Calculated properties

1. AgCdGaTe3 in C222: r2SCAN+rVV10 ρ 5.89 g/cm³, energy above the lowest-energy combination of other phases 20 meV/atom, atomisation energy per atom 2.86 eV/atom